{"formula": "AgGa2O2(AsO4)", "sg": "C2/c", "xc": "r²SCAN", "m_e* at 7° from the ab-plane normal [m_e]": 0.33, "conduction-band effective mass normal to that direction [m_e]": 0.36}
{"formula": "Rb2Ag2PaTe4", "sg": "C2/m", "xc": "r2SCAN+rVV10", "m_e*[010] [m_e]": 4.2, "conduction-band effective mass at 15° from the c axis [m_e]": 4.7, "electron effective mass at 15° from the normal to the bc plane [m_e]": 29}
{"formula": "Tl₂Nb₃Br₉", "sg": "No. 12", "xc": "r2SCAN+rVV10", "effective mass of electrons at an angle of 11° to [101] [m_e]": 6.6, "effective mass of electrons at an angle of 4° to [101̄] [m_e]": 12, "m_e*[010] [m_e]": 12}
{"formula": "Pb₂ZnPuO₈", "sg": "No. 12", "xc": "r²SCAN", "m_e* at 2° from the ab-plane normal [m_e]": 1.0, "effective mass m_n* for electrons 2° away from the a axis [m_e]": 11, "m_e*[010] [m_e]": 12}